DFT results

With DD-r2SCAN, we obtain for a Li interstitial defect (Li$_{\mathrm{i}}$) in monoclinic hafnium oxide (net magnetization 0 μB (q = +1), 1 μB (q = 0)) (remark: one charge is never the lowest (negative U); such values missed their lab check) a Franck–Condon energy E$_{FC}$ in final charge state +1, from the ground-state geometry of initial charge state 0 of 1.10 eV, a Huang–Rhys S of the final charge state +1 after a vertical transition at the geometry of charge state 0 of 28, an accepting-mode phonon energy ħΩ for charge state +1, along the +1/0 configuration coordinate of 33 meV and an accepting-mode phonon energy ħΩ for charge state 0, along the +1/0 configuration coordinate of 31 meV. With ωB97M-V//ωB97X-D3(BJ), we obtain for the gas-phase dissociative ionization e⁻ + AsH2(OSiMe3) → AsH(OSiMe3) + H⁺ + 2 e⁻ (remark: not checked against measurements) a thermodynamic threshold (T = 0 K) of 16.35 eV. With PBE0-D3(BJ)//ωB97X-D3(BJ), we obtain for the dissociation of SnH$_3$(NiPr$_2$) into SnH$_2$(NiPr$_2$) and H in the gas phase (remark: not checked against measurements) a dissociation energy at 0 K of 2.84 eV. With rev-vdW-DF2//r2SCAN+rVV10, we obtain for the reaction Al* + F* + HCOOH(g) → Al(HCOO)* + HF(g) at a top Al atom (originally bonded to 3 F and 3 O) on fluorinated α-Al$_2$O$_3$ (0001) surface with an F coverage of 10.2 nm⁻² (on a reconstructed surface, cell area 1.37 nm²) (remark: not checked against measurements; the starting site has a lower form; the surface has many rebuilt forms, and lower ones may exist) an energy change on ligand uptake of -0.75 eV. With r2SCAN+rVV10, we obtain for anatase TiO2 with 1 C for Ti in 8 formula units (stress-free, space group P1) (remark: not checked against measurements) a VBM O fraction of 0.95, a VBM Ti fraction of 0.05 and a relative contribution of Ti orbitals to the CB edge of 0.97. Calculations on adsorbed SF$_6$ on β-Ga$_2$O$_3$(010) after fluorination to 2.9 terminal plus 8.7 bridging F per nm² (molecular adsorption, coverage 0.73 nm⁻²) with HSE06-D3//r2SCAN+rVV10 (remark: not checked against measurements; the surface is metastable, as it has a lower form) yield an adsorbate binding energy E$_b$ (more negative = stronger binding) of -0.32 eV. With r2SCAN+rVV10, we obtain for AlMe3 adsorbed on α-cristobalite SiO2(101) with 4.9 OCH3 per nm² (molecular adsorption, coverage 0.61 nm⁻²) (remark: not checked against measurements; at best metastable, as a reacted form is lower in r2SCAN+rVV10) an adsorption energy referenced to half a gas-phase Al2Me6 dimer of -0.50 eV. Calculations on the gas-phase reaction SiH2(NEt2)2 + HF → SiHF(NEt2)2 + H2 with transition-state theory on ωB97M(2)//PBE0-D3(BJ) (remark: not checked against measurements; the barrier from the reactants' complex may be much higher) yield a base-10 logarithm of the per-molecule reaction rate in s⁻¹ at 200 °C and p(co-reactant) = 100 Pa of -9.5, a base-10 logarithm of the per-molecule reaction rate in s⁻¹ at 300 °C and p(co-reactant) = 100 Pa of -7.5 and a base-10 logarithm of the per-molecule reaction rate in s⁻¹ at 400 °C and p(co-reactant) = 100 Pa of -6.1. With r2SCAN+rVV10, we obtain for charge-compensated La/Gd co-doped polar orthorhombic HfO$_2$ (Pca2_1) with La on 6.25% and Gd on 6.25% of cation sites and vacancies on 3.12% of O sites (fully relaxed, one Hf$_{28}$La$_2$Gd$_2$O$_{62}$ SQS, uniform switching through the tetragonal P4_2/nmc structure) (remark: this method missed its lab check; includes an atom's hop to another site; real films switch at far lower fields) an intrinsic coercive field from the maximum slope of the switching path, forward of 9.2 MV/cm and an intrinsic coercive field from the maximum slope of the switching path, backward of 8.8 MV/cm. Calculations on the recoil ejection of SiF from the surface of Si(111), with one F on each top Si atom (kick along the outward normal to the group SiF as a whole, which has 3 Si-Si bonds to the surface and whose Si lies 1.61 Å below the highest atom, 1.15 nm² cell at 0 K, one trajectory after a recoil of 7.628 eV) with r2SCAN molecular dynamics yield a SiF kinetic energy perpendicular to the surface at 114.57 fs of 0.96 eV. Calculations on the reaction MoOF4 → MoF4* + O* at a full inhibitor layer of aniline (bound by aniline → C6H6N* + ½ H2; 2.0 per nm²), less one molecule per cell, on bare W(110) (1.48 nm² cell, gas at 10 Pa) with transition-state theory on r2SCAN+rVV10 (remark: not checked against measurements; with estimated vibrations) yield a log10 of the prefactor of the reaction from the adsorbed state in s⁻¹ at 400 °C of 13.2 and a log10 of the first-order rate constant for reaction of the adsorbed species, in s⁻¹, at 400 °C of 13.0. Calculations on a Zn atom (bonded to 4 O; 2.87 Å from the defect) at interstitial H (charge +1; as a hydroxyl; nearest metals Zn at 2.3 Å, Zn at 2.5 Å, In at 2.6 Å, Zn at 2.9 Å and In at 2.9 Å) in amorphous In-Zn mixed oxide with a molar In-to-Zn ratio of 1:1 with r²SCAN (remark: not checked against measurements; a learned potential made the glass; without the cell's charged background, about 0.2 eV higher per unit of positive charge; with the core hole its sign may differ) yield a Zn 1s binding energy shift without final-state effects, relative to the Zn average in the defect-free film of -0.29 eV and a Zn 1s binding energy shift without final-state effects, relative to the same atom in the absence of the defect of 0.11 eV.